Calculated properties

We ran PET-OMAD-S (machine-learned potential) on an ultrathin sheet of ordered In₀.₅Al₀.₁₂₅Ga₀.₃₇₅Se₀.₅Te₀.₅ (remark: doubtful: the cell and its end members may not have kept one structure) and found that its energy of mixing from InGaSeTe and InAlSeTe as such sheets is -1.771 meV/atom.

We ran DFT-PBEsol on an ultrathin sheet of In₃Al₂GaSe₃Te₃ (remark: doubtful: the cell and its end members may not have kept one structure) and found that its energy of mixing from InGaSeTe and InAlSeTe as such sheets is -2.850 meV/atom.